Simulation summary

We ran HSE06 hybrid DFT on interstitial H in amorphous In-Ga-Zn oxide (In:Ga:Zn = 2:2:1) (168-atom sample no. 8, Fermi level at the conduction band minimum, against ½H2) (remark: a learned potential made the glass; the activation energy is too high, to judge by measurements) and found that its E_f + E_m (lowest formation energy, long-range migration barrier), q = +1 is 0.16 eV.